Simulation summary

| formula | space group | system | functional | remark | result |
|---|---|---|---|---|---|
| Sc3BiSbTe | C2/c | - | r2SCAN | - | mean interatomic distance between antimony and its 6 nearest neighbouring atoms 2.926 Å; mean interatomic distance between bismuth and its 6 nearest neighbouring atoms 2.975 Å |
| Zr2Al | I4/mcm | - | LDA | - | mean density of states in a window of roughly ±0.2 eV centred on EF 1.187 states/eV per atom |
| AlB2-type magnesium diboride | P6/mmm | - | LDA | - | lowest zone-centre optic mode frequency (negative when imaginary) 347.8 cm^-1 |
| Ga2AlAs3 | P3m1 | pressure: 1 GPa | PBEsol | doubtful: two programs disagree under PBEsol | phonon thermal conductivity along the c-axis at room temperature 27.77 W m-1 K-1 |